First-principles data

Crystal; Space group; Method; Result
Co1 Ga1 Rh2; P4/mmm, #123; r²SCAN; "gallium electric field gradient (Vzz) 2.10 ×10²¹ V/m²; Ga quadrupolar asymmetry parameter ηQ 0.00; magnitude of CQ(Ga) 8.69 MHz; highest Ga NQR frequency 4.35 MHz"
Cu2 Pd8 Te1; C2/m, #12; r²SCAN; "copper electric field gradient (Vzz) -0.70 ×10²¹ V/m²; Cu quadrupolar asymmetry parameter ηQ 0.52; magnitude of CQ(Cu) 3.72 MHz; highest Cu NQR frequency 1.94 MHz; tellurium electric field gradient (Vzz) -7.04 ×10²¹ V/m²; Te quadrupolar asymmetry parameter ηQ 0.02"
Co1 Mn1 S4; P21/c, #14; r²SCAN; "cobalt electric field gradient (Vzz) -6.14 ×10²¹ V/m²; Co quadrupolar asymmetry parameter ηQ 0.64; magnitude of CQ(Co) 62.3 MHz; highest Co NQR frequency 12.8 MHz; manganese electric field gradient (Vzz) -1.41 ×10²¹ V/m²; Mn quadrupolar asymmetry parameter ηQ 0.41"
Ag2 Ga8 Pt1; C2/m, #12; r²SCAN; "silver electric field gradient (Vzz) 7.78 ×10²¹ V/m²; Ag quadrupolar asymmetry parameter ηQ 0.34"
Mg3 Rh3 Sn1; R-3m, #166; r²SCAN; "tin electric field gradient (Vzz) 14.7 ×10²¹ V/m²; Sn quadrupolar asymmetry parameter ηQ 0.00"
Ca1 Co3 Fe5 O24 Sr7; Cm, #8; r²SCAN+U; "calcium electric field gradient (Vzz) 0.34 ×10²¹ V/m²; Ca quadrupolar asymmetry parameter ηQ 0.03; magnitude of CQ(Ca) 0.336 MHz; highest Ca NQR frequency 0.072 MHz"
Ag4 Bi1 In1; F-43m, #216; r²SCAN; "silver electric field gradient (Vzz) -10.0 ×10²¹ V/m²; Ag quadrupolar asymmetry parameter ηQ 0.00; indium electric field gradient (Vzz) 0.00 ×10²¹ V/m²; bismuth electric field gradient (Vzz) 0.00 ×10²¹ V/m²"
Zr2RhAu6; C2/m; r²SCAN; "zirconium electric field gradient (Vzz) -1.88 ×10²¹ V/m²; Zr quadrupolar asymmetry parameter ηQ 0.03; magnitude of CQ(Zr) 8.00 MHz; highest Zr NQR frequency 2.40 MHz; rhodium electric field gradient (Vzz) -11.7 ×10²¹ V/m²; Rh quadrupolar asymmetry parameter ηQ 0.48"
As1 Cl4 Ga1 Hg3 S1; P63mc, #186; r²SCAN+rVV10; "gallium electric field gradient (Vzz) 2.47 ×10²¹ V/m²; Ga quadrupolar asymmetry parameter ηQ 0.00; magnitude of CQ(Ga) 10.2 MHz; highest Ga NQR frequency 5.11 MHz; arsenic electric field gradient (Vzz) -3.27 ×10²¹ V/m²; As quadrupolar asymmetry parameter ηQ 0.00"
Br1 Cu6 P1 S5; R3c, #161; r²SCAN; "phosphorus electric field gradient (Vzz) -0.154 ×10²¹ V/m²; P quadrupolar asymmetry parameter ηQ 0.00; bromine electric field gradient (Vzz) -14.8 ×10²¹ V/m²; Br quadrupolar asymmetry parameter ηQ 0.00; magnitude of CQ(Br) 111 MHz; highest Br NQR frequency 55.3 MHz"
I6 K2 Li1 Sb1; R3, #146; r²SCAN+rVV10; "lithium electric field gradient (Vzz) 0.011 ×10²¹ V/m²; Li quadrupolar asymmetry parameter ηQ 0.00; magnitude of CQ(Li) 0.010 MHz; highest Li NQR frequency 0.005 MHz; antimony electric field gradient (Vzz) 0.022 ×10²¹ V/m²; Sb quadrupolar asymmetry parameter ηQ 0.00"
Al2 Cu2 S3 Se1; C2, #5; r²SCAN; "copper electric field gradient (Vzz) 1.53 ×10²¹ V/m²; Cu quadrupolar asymmetry parameter ηQ 0.38; magnitude of CQ(Cu) 8.15 MHz; highest Cu NQR frequency 4.17 MHz; aluminum electric field gradient (Vzz) -0.29 ×10²¹ V/m²; Al quadrupolar asymmetry parameter ηQ 0.82"
Ca2CuO2Cl2; I4/mmm; r²SCAN+U; "calcium electric field gradient (Vzz) 0.40 ×10²¹ V/m²; Ca quadrupolar asymmetry parameter ηQ 0.00; magnitude of CQ(Ca) 0.394 MHz; highest Ca NQR frequency 0.084 MHz; copper electric field gradient (Vzz) -9.29 ×10²¹ V/m²; Cu quadrupolar asymmetry parameter ηQ 0.00"
Ag1 Bi1 Co1 F6; P-31c, #163; r²SCAN+U; "cobalt electric field gradient (Vzz) 9.93 ×10²¹ V/m²; Co quadrupolar asymmetry parameter ηQ 0.00; magnitude of CQ(Co) 101 MHz; highest Co NQR frequency 21.6 MHz; fluorine electric field gradient (Vzz) -5.98 ×10²¹ V/m²; F quadrupolar asymmetry parameter ηQ 0.38"
Cd1 F8 Li2 Np1; I-4, #82; r²SCAN+U; "cadmium electric field gradient (Vzz) -2.23 ×10²¹ V/m²; Cd quadrupolar asymmetry parameter ηQ 0.00"
GeSbS; C2/m; r²SCAN+rVV10; "germanium electric field gradient (Vzz) 5.50 ×10²¹ V/m²; Ge quadrupolar asymmetry parameter ηQ 0.43; magnitude of CQ(Ge) 26.1 MHz; highest Ge NQR frequency 4.28 MHz; antimony electric field gradient (Vzz) -19.1 ×10²¹ V/m²; Sb quadrupolar asymmetry parameter ηQ 0.36"